DFT (LDA) run on W4Ru2CoCu (Amm2) finished: theoretical band-gap energy = 0.0 eV
SCAN run on cubic cesium manganese bromide (Pm3̄m) finished: theoretical band-gap energy = 3.2 eV
DFT-HSE06 run on cubic Co₃Fe (Pm3̄m) finished: theoretical band-gap energy = 0.0 eV
DFT-HSE06 run on orthorhombic InAl₃Ru₂Ag (Amm2) finished: theoretical band-gap energy = 0.0 eV